hydroxylated (101) surface of α-cristobalite SiO₂ with 4.9 single silanol groups nm⁻², etch step (*O)SiF3 + HF(g) + H2O(g) → *OH + H2O(g) + SiF4(g) (HF breaking the last Si-O back bond, with H2O as the proton's relay; once the site has reacted with 2 HF), 1.63 nm² surface cell; transition-state theory on ωB97M-V//r²SCAN+rVV10 (remark: r2SCAN+rVV10 missed its lab check on barriers; the products lie above the transition state); log10 of the rate constant (s⁻¹) from an intermediate at 25 °C -1.3; log10 of the rate constant (s⁻¹) from an intermediate at 250 °C 4.7; log10 of the rate constant (s⁻¹) from an intermediate at 600 °C 7.9
amorphous In-Ga-O with In:Ga = 2:1, O atom (bonded to 3 In and 1 Ga at 1.85 to 2.36 Å) (the lower in coupling of 2 such), non-defective cell, melt-quench realization 3; r2SCAN (remark: such values missed their lab check; a learned potential made the glass); ¹⁷O quadrupolar coupling constant C_Q -2.60 MHz; electric-field-gradient (EFG) asymmetry η 0.80
hexagonal GaN, magnesium at the gallium position neighboring beryllium at the gallium position, net magnetization 0 μB (q = 0), 1 μB (q = -1); HISS (remark: one charge is never the lowest (negative U); the spin is unsure; from an extrapolated curve; such values missed their lab check); relaxation energy in charge state 0, from the equilibrium geometry of charge state -1 1.50 eV; relaxation energy in charge state -1, from the equilibrium geometry of charge state 0 4.20 eV
bare monoclinic ZrO2(-111), ordered monolayer of the alcohol C4H10O (R-OH → RO* + H*, R = butyl, H* on a surface anion); optB88-vdW on rev-vdW-DF2 geometries (remark: not checked against measurements; a small difference, which magnifies errors; at one density or more, protons moved, so the layer isn't quite the equation's product); reaction energy per additional molecule as coverage goes from 2.25 to 4.51 nm⁻² (negative if favourable) -1.5 eV
C on Si's site near the interface of SiO2 on the polar faces of 4H-SiC (model 3), 1.6 Å into the 4H-SiC from interface 2, the C face, (000-1), of 4H-SiC against SiO2, at a site bonded to 4 C; TASK (remark: one site in one model; includes a wider rearrangement of the stack; the same calculation in HSE06 missed its lab check); disproportionation energy U_eff for 2 D^q → D^(q+1) + D^(q−1), q = -1 -0.32 eV
amorphous In-Ga-Zn-O (In:Ga:Zn = 3:1:1), In atom (bonded to 5 O at 2.05 to 2.24 Å), non-defective cell, melt-quench realization 7; HSE06 on r²SCAN geometries (remark: such values missed their lab check, which had only other elements; a learned potential made the glass); ¹¹⁵In nuclear quadrupole coupling constant (C_Q) 298 MHz
diffusion of the Ge interstitial or interstitialcy along the Σ13 (510)[001] symmetric tilt grain boundary in diamond-cubic Si, charge state q = 0; HSE06 (remark: not checked against measurements); segregation energy relative to the same defect in bulk Si (negative = favorable) -1.88 eV
ZrHfO₄ (No. 7), yttrium at the hafnium position, polar orthorhombic phase, Hf and Zr in alternate (001) planes, charge 0, spin 1/2, about C1 symmetry, nucleus: Y with 7 O at 2.15 to 2.43 Å, part of the defect, 4.66 Å from the atom with the most spin; HSE06 (remark: a lower, rearranged state exists; the defect's images may have set the spin's place; the isotropic part lacks core polarization); yttrium-89 principal hyperfine coupling closest to zero -1.36 MHz; ⁸⁹Y HFC principal value (middle in magnitude) -1.38 MHz; ⁸⁹Y principal hyperfine coupling constant (largest in magnitude) -5.76 MHz
Co_W–H_ad complex in free-standing monolayer 2H-WSe₂; rev-vdW-DF2 (remark: such values missed their lab check); (1+/0) charge transition level above the VBM 0.19 eV; donor ionization energy (1+/0) 1.41 eV; CTL (+1/0) w.r.t. vacuum -5.12 eV; acceptor ionization energy (0/1-) 1.07 eV; (0/1-) charge transition level below the CBM 0.53 eV; CTL (0/-1) w.r.t. vacuum -4.24 eV
Al₃Os₂ (No. 139), free-standing (101) slab, 0.36 nm thick,, 6 atomic layers, symmetric Al termination, as-cut d12 = 0.59 Å to the subsurface Al layer; r2SCAN; Fermi-level DOS per atom 0.425 states/(eV atom)
Al2O3 on Al0.25Ga0.75N(0001), Ga atom (bonded to 3 N at 1.87 to 1.88 Å; 2.4 Å from the defect's centre; 3.3 Å into the Al0.25Ga0.75N from the interface at the Ga face (0001) of Al0.25Ga0.75N) at an N vacancy (charge +3; 4.0 Å into the Al0.25Ga0.75N from the interface at the Ga face (0001) of Al0.25Ga0.75N) in a stack; PBEsol ΔSCF on HSE06 geometries (remark: atoms' shifts narrowly missed their lab check; one small model of the interface; the glass has partly ordered); Ga 2p core-level shift relative to the mean binding energy inside defect-free Al₀.₂₅Ga₀.₇₅N 1.85 eV; Ga 2p binding energy shift due to initial-state effects, relative to the line averaged over the Al₀.₂₅Ga₀.₇₅N interior before the defect is introduced 2.08 eV; contribution of final-state effects to the gallium 2p XPS peak shift from the mean position inside the Al₀.₂₅Ga₀.₇₅N without the defect -0.23 eV
ZnMgSe₂ (No. 115), titanium interstitial, ordered alloy; DD-RSH-CAM (remark: a lower state may be missing; this method missed its lab check on levels); photoluminescence linewidth at room temperature for recombination of a valence-band hole with the defect in charge state +1 0.32 eV
ferroelectric orthorhombic HfO₂, lutetium at the hafnium position, charge 0, spin 1/2, about C1 symmetry, nucleus: O with 2 Hf at 2.03 to 2.14 Å and 1 Lu at 2.43 Å, 2.34 Å from the atom with the most spin; DD-PBE0 on HSE06 geometries (remark: a lower, rearranged state exists; the defect's images may have set the spin's place; the electron may be partly the host's own); isotropic hyperfine interaction with the oxygen-17 nucleus -39.7 MHz; anisotropic part b of the ¹⁷O hyperfine interaction (A∥ = a_iso + 2b) -66.9 MHz; CQ(¹⁷O) -7.10 MHz; spin density integrated over the atom's Voronoi cell 0.419 electrons
the reaction Ru(C2H5)Cp(CO)2* → Ru(CH3CH)Cp(CO)2* + H* on Ru(10-15) precovered with 11.8 H per nm², 1.69 nm² cell; RPBE//rev-vdW-DF2 (remark: the reactant is unbound in this method, so this means little; the top lies below the separated reactants or products); ETS − EIS, with the adsorbed reactant as initial state -0.06 eV
reaction Si(CH3)3(OCH(CH2N(CH3)2)(CH3))* → Si(CH3)2(OCH(CH2N(CH3)2)(CH3))* + CH3* on Cu(111); rev-vdW-DF2 (remark: not checked against measurements); ΔEr (each adsorbed species calculated separately) 0.41 eV
reaction Ir(hfac)(CO)2* → Ir(CO)2* + hfac* on Ir(111) precovered with 5.6 NH per nm², 1.61 nm² cell, hfac: hexafluoroacetylacetonate; harmonic transition-state theory on RPBE//rev-vdW-DF2 (remark: the layer has a lower arrangement that the search missed; the barrier may be too high, as the path starts above the reactants' lowest state; counts from the reactant's rearranged layer; the top may be too high, as its layer is in a higher form than the reactant's; the search may have missed a lower arrangement of the layer; may be too fast, as any rise to the separated fragments isn't counted); log10(reaction probability per collision from the gas) at 300 °C, site blocking by the layer ignored -24.4